DFT results

We ran SG4 on Al$_4$Zr$_2$C$_5$ (R-3m, rhombohedral) and found that its density of states N(E) averaged over approximately E$_F$ ± 0.4 eV is 0.174 states/eV per atom.